DFT results

[r2SCAN meta-GGA] monoclinic La2Mn2C2N [C2/m]: ρλ product along the least favorable axis = 55.5 ×10⁻¹⁶ Ω m²
[HSE06 hybrid DFT] alpha-Rb2Al2O(BO3)2: calculated electronic band gap = 6.04 eV